Calculated properties

At the PBEsol level, the B step (close-packed, with a triangular microfacet) on the N-ended (111) surface of TiN (Fm-3m) (unreconstructed, one layer high, from the vicinal (221) surface with terraces 8.6 Å wide, second lowest-energy edge termination in PBEsol at midway chemical potentials, whose least coordinated atom is N with 2 neighbours, with 0.33 more N atoms per period than the crystal and its terraces would have) (remark: may include a rearrangement that the flat terrace's cell can't make) shows a step relaxation energy per period (unrelaxed minus relaxed) of 153 meV. According to PBEsol, the step along [-12-10] on the (10-10) surface of Ru (P63/mmc) (unreconstructed, terrace ending in a close pair of planes, one layer high, from the vicinal (20-21) surface with terraces 8.5 Å wide, lowest-energy edge termination in PBEsol, whose least coordinated atom is Ru with 8 neighbours) has a step relaxation energy per period (unrelaxed minus relaxed) of 40 meV, a total coordination deficit per step period relative to the terraces (r_cut = 3.15 Å) of 1, a periodicity L along the step direction of 2.69 Å and a h_step of 2.33 Å. At the PBEsol level, the step along [010] on the (100) surface of Cu (Fm-3m) (unreconstructed, one layer high, from the vicinal (501) surface with terraces 8.9 Å wide) shows a step relaxation energy per period (unrelaxed minus relaxed) of 55 meV, a total coordination deficit per step period relative to the terraces (r_cut = 3.03 Å) of 2, a periodicity L along the step direction of 3.57 Å and a h_step of 1.78 Å. According to PBEsol, the {100}-microfaceted close-packed step (A step) on the (111) surface of Ir (Fm-3m, cubic) (non-reconstructed (557) vicinal slab, 1 ML step height, 13.3 Å terrace width) has a step relaxation energy per period (unrelaxed minus relaxed) of 142 meV, a total coordination deficit per step period relative to the terraces (r_cut = 3.25 Å) of 2, a periodicity L along the step direction of 2.71 Å and a h_step of 2.21 Å.